Q: What does ωB97X-D3(BJ) give for gaseous TaCl4(OEt)⁻ (doublet, anion of: tetrachloro(ethoxo)tantalum)?
A: The zero-point energy is 2.049 eV.

Task: estimate the HSE06 on r2SCAN geometries result for an O atom (bonded to 4 Ga; 3.31 Å from the defect) at interstitial H (charge -1; as a hydroxyl; nearest metals Ga at 2.3 Å, Ga at 2.4 Å, Ga at 2.4 Å, Ga at 2.9 Å and Ga at 3.0 Å) in amorphous Ga-Zn mixed oxide with a molar Ga-to-Zn ratio of 5:1 (remark: such values missed their lab check; a learned potential made the glass; metals trap two of the electrons, and in HSE06 such forms are almost never as stable as charge +1; the sign means little, as η is near 1).
Answer: quadrupole coupling C_Q of ¹⁷O 2.98 MHz

Task: estimate the RPBE//r2SCAN+rVV10 result for the removal of one surface atom as AlF3(g) on initially bare Al(100), after adsorbing 3.1 F per nm² (1.27 nm² cell) (remark: not checked against measurements; a rebuilt layer, which a real surface needn't reach; an upper bound).
Answer: removal energy (at the easiest site found, with any ligands taken from the surface) 1.31 eV

Task: estimate the DFT-HSE06 result for single Al adatom on a freestanding 1T-HfSe2 monolayer (remark: a charge is only barely stable).
Answer: most stable charge with Fermi level in mid gap 1 e, highest stable charge 2 e and lowest stable charge 0.00 e